- Be2MgTe3 (Cc, No. 9): HSE calculated smallest direct gap 3.10 eV
- SnCu5Th (110) surface (Pnma, No. 62): r2SCAN+rVV10 E_surf 1.66 J m-2
- Pb3BiAuS5 (Cm): HSE calculated E_gap 0.52 eV
- HfB (010) surface (Cmcm, No. 63): r²SCAN electron work function 3.49 eV
- ReOs2GaGe4 (Pnn2): r²SCAN elastic shear modulus 105 GPa, modulus of elasticity 268 GPa
- TaHfN (P4/nmm, No. 129): r²SCAN theoretical density 14.69 g/cm^3, energy relative to competing phases 48 meV per atom, E_coh 7.60 eV atom⁻¹, density of states at the Fermi energy 0.44 per eV per atom
- Ga2Ag2TeS3 (C2, No. 5): r²SCAN theoretical density 5.10 g/cm^3, energy relative to competing phases 25 meV per atom, E_coh 3.34 eV atom⁻¹
- Cu2LiPSe4 (I-4, No. 82): r²SCAN formation energy per atom -0.42 eV atom⁻¹
- Rh2Ru2SrB4 (130) surface (P-4, No. 81): r²SCAN electron work function 4.11 eV
- Sc2SeS (R3m): r²SCAN light transmittance τ_v of a layer of thickness 10 nm under daylight illumination 54 %, −ε′/ε″ (633 nm) 0.63, R at 633 nm 56 %, polarization contrast in reflectance at 633 nm 9 points, average interband ε_2 from 800 to 2500 nm 37.5, volume-normalized absorption cross-section of a small spherical particle in water, averaged over λ = 700–1350 nm 6.6 μm² per μm³
- MgGa6Al5Nb3O24 (Cm): r²SCAN energy relative to competing phases 44 meV per atom, E_coh 5.87 eV atom⁻¹
- hexagonal CdS: r²SCAN calculated smallest direct gap 1.63 eV [experimental value: band gap = 2.42 eV (hexagonal)]
- Ta2Au3Ag3Te8 (R3m, No. 160): r2SCAN+rVV10 magnetic moment 0.00 μB/atom
- Ca6FeN5 (P63/mcm): r²SCAN incompressibility 83 GPa
- VZr4Si3 (I4/mcm, No. 140): r²SCAN magnetic moment 0.00 μB/atom
- Ni2SrKH6 (Fm-3m, No. 225): r²SCAN width of the transparency window above the lowest plasmon 0.00 eV, width of the spectral range with hyperbolic behavior 0.00 eV, chroma C* 28, L* colour parameter 78, colour coordinate a* -10, CIE b* 27